With DFT-HSE06, we obtain for Sr on La's site next to Sr on La's site in rhombohedral LaAlO3 in R-3c (in its lowest form at each charge) (remark: rough, as the host's stress is far from linear; the pair may not be bound; it may have changed its form; not checked against measurements) a change in defect formation energy at -2% biaxial strain in the (001) plane for charge state -2, with the Fermi level at the VBM of -16 meV. With DFT-r2SCAN, we obtain for the (B_{N}–Hᵢ) defect complex in h-boron nitride (at the measured lattice, charge 0, Cs symmetry, local vibrational mode: the only one, mainly a stretch of B-H) (remark: the neighbours' giving way would lower it by roughly 1%) an anharmonic fundamental frequency in the independent-mode approximation of 2286 cm-1, a first overtone ν02 (anharmonic) of 4506 cm-1, an anharmonic fundamental wavenumber with deuterium substituted for hydrogen of 1707 cm-1, an anharmonic H/D frequency ratio of 1.339 and an anharmonic frequency shift relative to the harmonic value of -2.9 %. With r2SCAN+rVV10 + harmonic transition-state theory on rescaled rev-vdW-DF2 geometries and vibrations, we obtain for hydrogen in-diffusion at Mo(111) (H adlayer of 9.7 atoms nm⁻² (5 per cell), least tightly bound atom moving from its most stable site up to 2.15 Å deep into the most stable site between 2.15 and 4.3 Å deep, others staying on the surface, no tunneling) (remark: not checked against measurements) a base-10 logarithm of the rate constant in s⁻¹ at 200 °C of 11.4, a base-10 logarithm of the rate constant in s⁻¹ at 300 °C of 11.7 and a base-10 logarithm of the rate constant in s⁻¹ at 400 °C of 12.0. Calculations on Mg interstitial at the a+c mixed threading dislocation core in aluminum nitride (AlN) in P6₃mc (1/3⟨11-23⟩(1-100) slip system, dislocation line along [0001], lowest-energy core configuration found, 1 defect per 10.0 Å of dislocation length) with DFT-r2SCAN yield a nearest-neighbor distance of Mg at the dislocation core, charge state 0 of 2.09 Å, a Löwdin Q(Mg), core site, charge state 0 of 1.63 e, a distance from the dislocation core center to the most stable site, q = 0 of 3.5 Å and a percentage excess in Voronoi volume, in the pristine core, at its preferred site in charge state 0 of 9.5 %.